DFT results

According to r2SCAN-D4//ωB97X-D3(BJ), the gas-phase ligand exchange TiCpCl3 + AlCl3 → TiCl4 + AlCpCl2 (remark: not checked against measurements) has a reaction enthalpy at 298 K of 69.3 kJ/mol.
According to r2SCAN+rVV10 on rev-vdW-DF2 geometries, an ordered monolayer of the phosphonic acid C12H24F3O3P (R-PO(OH)2 → RPO3H* + H*, R = 12,12,12-trifluorododecyl, H* on a surface anion) on bare anatase TiO2(101) (remark: not checked against measurements; a small difference, which magnifies errors; at one density or more, protons moved, so the layer isn't quite the equation's product) has a reaction energy per added molecule (on going from 3.45 to 3.88 per nm², negative if favourable) of -2.5 eV.
According to DFT (r2SCAN), an O atom (bonded to 1 In, 1 Ga and 2 Zn; 3.76 Å from the defect) at an O vacancy holding one H (charge -1; as H on metal; the missing O was bonded to 1 In, 1 Ga and 1 Zn; nearest metals Ga at 1.5 Å, Zn at 1.7 Å, In at 2.3 Å, Zn at 3.0 Å and Zn at 3.3 Å) in low-density amorphous structure of InGaZnO₄ at 5.24 grams per cubic centimetre (remark: such values missed their lab check; a learned potential made the glass; it may ionize in a larger cell; metals trap two of the electrons, and in HSE06 such forms are almost never as stable as charge +1) has a quadrupole coupling C_Q of ¹⁷O of -3.03 MHz and a field-gradient asymmetry η of 0.73.
At the PBEsol ΔSCF on r2SCAN+rVV10 geometries level, a C atom (in C4H12NSi; bonded to 2 H, N and C; one of 2 alike) of the adsorbed product of the step O-H* + SiH2(NEt2)2 → O-SiH2(NEt2)* + HNEt2 on hydroxyl-terminated bixbyite In₂O₃(111) with 3.4 bridging OH groups per square nanometer (coverage 0.56 per nm²) (remark: not checked against measurements; the product may have lower forms) shows a core-level C 1s binding-energy shift (relative to C bonded to 2 H, N and C in gaseous SiH2(NEt2)2) of -1.19 eV.
According to harmonic transition-state theory on RPBE//rev-vdW-DF2, the reaction SiH3Cl* → SiH3* + Cl* on Si-terminated MnP-type RhSi(011) (axes b < a < c) precovered with 4.4 CH2CHCH2 per nm² (1.58 nm² cell) (remark: the layer rearranges into a higher form than its reference, and a lower one may exist; the path may rise further; only an estimate, as no saddle converged) has a log10 of the backward rate constant in s⁻¹ (300 °C, per site at unit coverages) of 4.2 and a log10 of the reaction probability per collision from the gas (300 °C, if the layer doesn't block it) of -23.6.
At the DFT (r2SCAN) level, an O atom (bonded to 3 In; 3.88 Å from the defect) at an O vacancy holding one H (charge -1; as H on metal; the missing O was bonded to 4 In; nearest metals In at 1.7 Å, In at 1.9 Å, In at 2.6 Å, In at 2.6 Å and In at 4.0 Å) in amorphous In-Ga-Zn-O (In:Ga:Zn = 10:1:1) (remark: such values missed their lab check; a learned potential made the glass; it may ionize in a larger cell; metals trap two of the electrons, and in HSE06 such forms are almost never as stable as charge +1) shows a quadrupole coupling C_Q of ¹⁷O of 3.69 MHz and a field-gradient asymmetry η of 0.28.
According to DFT (r2SCAN), an O atom (bonded to 3 In and 1 Zn; 3.76 Å from the defect) at an O vacancy holding one H (charge +1; as H on metal; the missing O was bonded to 2 In and 2 Zn; nearest metals Zn at 2.2 Å, Zn at 2.3 Å, In at 2.3 Å, In at 2.6 Å and In at 3.0 Å) in amorphous InZnO_x (In/Zn = 2/1) (remark: such values missed their lab check; a learned potential made the glass) has a quadrupole coupling C_Q of ¹⁷O of -3.56 MHz and a field-gradient asymmetry η of 0.72.
According to r2SCAN molecular dynamics, the recoil ejection of SiF(NH2) from the surface of β-Si₃N₄(0001) surface with NH₂ and NH densities of 6.0 and 6.0 nm⁻², then with 0.7 nm⁻² of HF added (kick along the outward normal to the group SiF(NH2) as a whole, which has 2 Si-N bonds to the surface and whose Si lies 1.57 Å below the highest atom, 1.50 nm² cell at 0 K, one trajectory after a recoil of 13.35 eV, the departing fragment being the kicked atoms with any ligands that hung on them, less any that have broken away) (remark: may be off, as the trajectory didn't conserve energy well) has a magnetic moment within the departing fragment's atomic spheres (at 184.28 fs) of 0.00 μB and a magnetic moment within the departing fragment's atomic spheres (at 237.38 fs) of 0.00 μB.
According to rev-vdW-DF2, an ordered monolayer of the thiol C18H38S (R-SH → RS* + ½ H2, R = octadecyl) on pristine Ta(110) (3.72 molecules per nm², 2 per cell) (remark: this kind of calculation missed its lab check) has a monolayer thickness (from the uncoated surface's top atom to the molecules', not counting H) of 17.3 Å.
According to PBEsol on HSE06 geometries, a substitutional hafnium impurity at the yttrium site (Hf(Y)) in C-type yttrium(III) oxide (charge 0, spin 1/2, on the Y site with 6 O at a mean 2.28 Å, about C1 symmetry, nucleus: Y with 6 O at 2.24 to 2.38 Å, 3.81 Å from the atom with the most spin) (remark: hardly checked against measurements for such a metal; the orbital term is left out, and may be large; the isotropic part lacks core polarization) has an isotropic ⁸⁹Y hyperfine coupling a of -23.1 MHz and an axial ⁸⁹Y hyperfine coupling b (A∥ = a + 2b) of -2.33 MHz.
At the DD-PBE0 on HSE06 geometries level, a substitutional oxygen dopant paired with a substitutional tin dopant (O(C)–Sn(C)) in cubic diamond (carbon) (charge -1, spin 1/2, about C1 symmetry, nucleus: Sn with 1 O at 1.84 Å and 7 C at 1.92 to 2.56 Å, part of the defect, 2.52 Å from the atom with the most spin) shows a net spin on the atom (in its Voronoi cell) of 0.005 electrons.
At the ωB97M-V/C-PCM//B3LYP-D4 level, aqueous Si-Ge oxidation by CH3CO3H (SiGe cluster model: Si(OH)F₂-GeH₃) (3 further explicit waters, etchant at 1 mol/L, multistep oxidation) (remark: this method missed its lab check) shows a Gibbs energy of the reactant complex relative to the separated reactants (25 °C) of 31.2 kJ/mol, a Gibbs energy of the first transition state relative to the separated reactants (Si-O forms and H transfer, 25 °C) of 58.6 kJ/mol, a Gibbs energy of the intermediate relative to the separated reactants (adduct, 25 °C) of 45.1 kJ/mol, a Gibbs energy of the second transition state relative to the separated reactants (Ge-O forms, Si-Ge breaks and O-O breaks, 25 °C) of 70.9 kJ/mol and a Gibbs energy of the product complex relative to the separated reactants (25 °C) of -452.4 kJ/mol.
According to HSE06-D3(BJ)//r2SCAN+rVV10, the reaction B-O-H* + TiCl4 → B-O-TiCl3* + HCl (next cycle's ligand exchange; following O-H* + BCl3 → O-BCl2* + HCl and then O-BCl2* + H2O → O-BCl(OH)* + HCl and then O-BCl(OH)* + H2O → O-B(OH)2* + HCl; the grafted B is bonded to one O of the surface) on α-cristobalite SiO₂(101) surface with 4.9 single silanol groups/nm² (1.63 nm² cell) (remark: r2SCAN+rVV10 missed its lab check on barriers) has an activation barrier (from the adsorbed state) of 0.92 eV, a transition-state energy (relative to the separated reactants) of 0.22 eV, a reverse barrier (from the adsorbed products) of 0.36 eV and an overall barrier (largest rise from any state to a later one, desorption included) of 0.92 eV.
According to harmonic transition-state theory on RPBE//rev-vdW-DF2, the reaction Ir(C2H4)2(acac)* → Ir(C2H4)(acac)* + C2H4* on Ir(211) precovered with 5.5 H per nm² (1.82 nm² cell, acac: acetylacetonate) (remark: DFT didn't follow the whole path; may be too fast, as any rise to the separated fragments isn't counted) has a log10 of the reaction probability per collision from the gas (300 °C, if the layer doesn't block it) of -14.0.
At the optB86b-vdW on r2SCAN geometries level, interstitial Cd in MoP in P-6m2 (remark: not checked against measurements; it pushes an atom of P off its site) shows a solution energy (against bulk Cd) of 7.77 eV.
According to DFT (r2SCAN), an O atom (bonded to 1 In, 1 Ga and 1 Zn; 3.62 Å from the defect) at an O vacancy (charge 0; the missing O was bonded to 1 In, 1 Ga and 1 Zn; nearest metals Ga at 1.5 Å, In at 1.8 Å, Zn at 2.5 Å, Ga at 3.3 Å and Ga at 3.5 Å) in amorphous In-Ga-Zn-O (In:Ga:Zn = 1:4:1) (remark: not checked against measurements; a learned potential made the glass; with the core hole its sign may differ) has an initial-state O 1s binding-energy shift (relative to its element's mean in the defect-free film) of -0.66 eV and an initial-state O 1s binding-energy shift (relative to the same atom without the defect) of -0.40 eV.
At the DFT (r2SCAN) level, a substitutional silicon impurity at the gallium site paired with a substitutional zinc impurity at the gallium site (Si(Ga)–Zn(Ga)) in zinc-blende gallium(III) phosphide in F4̄3m, #216 (charge 0) shows a Bader charge of P (one atom 1.3 Å from the defect's centre) of -1.06 e, a Bader charge of P (mean over 2 atoms 3.0 Å from the defect's centre, the lower in value of 2 sorts there) of -1.03 e, a Bader charge of P (mean over 2 atoms 3.0 Å from the defect's centre, the higher in value of 2 sorts there) of -0.80 e, a Bader charge of Ga (mean over 4 atoms 3.3 Å from the defect's centre) of 0.80 e, a Bader charge of P (one atom 4.0 Å from the defect's centre) of -1.03 e and a Bader charge of P (one atom 4.1 Å from the defect's centre) of -0.80 e.
At the rev-vdW-DF2//r2SCAN+rVV10 level, the reaction Y(acac)* + F* + Sn(acac)2(g) → Y(acac)2* + SnF(acac)(g) at the added Y atom (originally bonded to 6 F) on YF₃(010) with an extra YF₃ formula unit (1.66 nm² cell) (remark: not checked against measurements) shows a reaction energy of the ligand's uptake of -0.07 eV.
According to PBEsol on HSE06 geometries, a substitutional carbon impurity at the nitrogen site paired with a substitutional yttrium impurity at the aluminum site (C(N)–Y(Al)) in 2H-aluminium nitride (charge 0, spin 1/2, about C3v symmetry, nucleus: Al with 4 N at 1.89 to 1.95 Å, 7.15 Å from the atom with the most spin) (remark: the isotropic part lacks core polarization) has an isotropic ²⁷Al hyperfine coupling a of 1.30 MHz and an axial ²⁷Al hyperfine coupling b (A∥ = a + 2b) of 0.32 MHz.
According to PBEsol on rescaled r2SCAN geometries, an unsupported 1.13-nm-thick nanosheet with (112) faces, made of tetragonal niobium monoarsenide (NbAs) in I4₁md, #109 (10 atomic layers, unlike faces with the top one Nb-terminated, with 3.2 N atoms/nm² adsorbed in an ordered layer on the top face, 300 K, current along [11-1]) (remark: not checked against measurements; functionals differ widely on its moments) has a ballistic conductance per width (Fermi level shifted by -0.2 eV) of 2.16 G₀/nm, a ballistic conductance per width (Fermi level shifted by -0.1 eV) of 2.37 G₀/nm, a ballistic conductance per width (Fermi level shifted by +0.1 eV) of 2.99 G₀/nm and a ballistic conductance per width (Fermi level shifted by +0.2 eV) of 2.93 G₀/nm.
At the PBEsol ΔSCF on r2SCAN+rVV10 geometries level, an O atom (in C4H10AlO; bonded to C and Al, and to Al of the surface) of the adsorbed product of the step O-H* + AlMe2(OiPr) → O-AlMe(OiPr)* + CH4 on chlorinated α-phase Al₂O₃(0001) bearing 5.1 terminal chlorine (Cl) and 5.1 bridging OH groups per nm² (coverage 0.73 per nm²) (remark: not checked against measurements; the product may have lower forms) shows a core-level O 1s binding-energy shift (relative to O bonded to C and Al in gaseous AlMe2(OiPr)) of 1.74 eV.
According to HISS, oxygen interstitial near the heterointerface of an amorphous HfO₂ film on amorphous InGa₃Zn₂O₈ (1.0 Å into the amorphous InGa3Zn2O8 from interface 2, bonded to 1 Hf + 1 In + 2 O at charge +2, bonded to 2 Hf + 1 In at charge -2) (remark: one site in one model; the defect moves or rebonds away from this site; not converged with the cell's size; the same calculation in HSE06 missed its lab check) has a transition level above valence band of amorphous InGa3Zn2O8 (0/-2) of 2.71 eV.
At the harmonic transition-state theory on rev-vdW-DF2 level, SiH₃CH₃* → SiH₂CH₃* + H* on C-precovered, Si-terminated Mo₃Si(110) (11.1 C/nm²) (1.35 nm² cell) (remark: this method missed its lab check on clean surfaces' barriers; the surface itself rearranges; the layer rearranges into a lower form than its reference; an adsorbed state may be short-lived; it may split as it lands; the layer has a lower arrangement that the search missed; counts from the reactant's rearranged layer; may include a further rebuilding of the surface) shows a log10 of the forward rate constant in s⁻¹ (200 °C) of 7.0, a log10 of the forward rate constant in s⁻¹ (300 °C) of 7.8 and a log10 of the forward rate constant in s⁻¹ (400 °C) of 8.4.
According to PBEsol ΔSCF on HSE06 geometries, an O atom (bonded to 3 La at 2.26 to 2.37 Å; 3.8 Å from the defect's centre; 6.2 Å into the amorphous La2O3 from the interface) at an O vacancy (charge +1; spin moment 1 μB; 3.5 Å into the amorphous La2O3 from the interface) in a stack of a-La₂O₃/a-HfO₂ stack (remark: atoms' shifts narrowly missed their lab check; one small model of the interface; the mean of any spin-split line) has a core-level O 1s binding-energy shift (relative to the same atom without the defect) of 0.01 eV.
According to vdW-DF2, CF₂ adsorption on TiN(111) carrying a complete F overlayer in the positions of the next N plane (coverage 1.08 per nm², intact) (remark: an idealized termination; a bond of the surface opens) has a shortest bond from adsorbate C to surface Ti of 2.19 Å.
According to DFT (r2SCAN), a Ga atom (bonded to 4 O; 3.28 Å from the defect) at interstitial H (charge -1; as H on metal; nearest metals Zn at 1.7 Å, Zn at 1.7 Å, Ga at 2.5 Å, Ga at 3.1 Å and Ga at 3.3 Å) in amorphous GaZnO_x (Ga/Zn = 2/1) (remark: such values missed their lab check; a learned potential made the glass; usually not the lowest form at this charge; includes a lasting rearrangement of the glass) has a quadrupole coupling C_Q of ⁷¹Ga of 5.4 MHz and a field-gradient asymmetry η of 0.87.
According to r2SCAN+rVV10//rev-vdW-DF2, N(CH₃)₃* on Al-terminated NiAl(100) (remark: the same calculation in rev-vdW-DF2 missed its lab check on binding energies) has a harmonic free energy of adsorption at 10 Pa (200 °C) of 0.02 eV, a harmonic free energy of adsorption at 10 Pa (300 °C) of 0.28 eV and a harmonic free energy of adsorption at 10 Pa (400 °C) of 0.53 eV.
At the RPBE//rev-vdW-DF2 level, the decomposition of MoNBr₂* to MoBr₂* + N* on the Mo/N-terminated (001) surface of β-Mo₂N (remark: this method puts whole depositions too far uphill) shows a reaction energy (each species adsorbed separately) of 0.10 eV.
According to DFT (r2SCAN), an O atom (bonded to 2 In and 1 Ga; 2.37 Å from the defect) at an O vacancy holding one H (charge -1; as H on metal; the missing O was bonded to 3 In and 1 Ga; nearest metals Ga at 1.7 Å, In at 2.0 Å, In at 2.4 Å, In at 2.7 Å and In at 2.9 Å) in amorphous InGaO_x (In/Ga = 1/1) (remark: not checked against measurements; a learned potential made the glass; the structure isn't a minimum in HSE06; it may ionize in a larger cell; metals trap two of the electrons, and in HSE06 such forms are almost never as stable as charge +1; without the cell's charged background, about 0.2 eV higher per unit of positive charge; with the core hole its sign may differ) has an initial-state O 1s binding-energy shift (relative to its element's mean in the defect-free film) of -0.02 eV and an initial-state O 1s binding-energy shift (relative to the same atom without the defect) of 0.20 eV.
At the optB86b-vdW level, the ML WS₂/ML Al₂Se₃ vdW heterostructure (Al₂Se₃ in the polar α-In₂Se₃ phase) (2×2 on √3×√3 cells, rotated by 30°, the polar layer strained to fit, the polar layer's dipole towards WS2, which lies on its fourfold side) (remark: not checked against measurements; sensitive to the choice of valence shells) shows an interlayer binding energy of 19.04 meV/Å² and an interlayer spacing between the facing atomic planes of 3.430 Å.
At the r2SCAN-D4//ωB97X-D3(BJ) level, the gas-phase dissociative electron attachment e⁻ + BMe2(hfac) → BMe2⁻ + hfac (hfac: hexafluoroacetylacetonato) (remark: not checked against measurements) shows a thermochemical threshold energy at 0 K of 5.56 eV.
According to PBEsol on rescaled r2SCAN geometries, a freestanding [110]-oriented nanowire, 0.44 nm in diameter, of tetragonal Os₂Al₃ in I4/mmm, #139 (5 atoms per repeat, as Al3Os2) (remark: this method missed its lab check on elements' work functions; partly reconstructed from the ideal cut) has a work function of 4.20 eV.